[rev-vdW-DF2] N2 on the (110) surface of tungsten: d(N_ads–W_surf), shortest = 2.06 Å, N-N bond length of the adsorbed species = 1.34 Å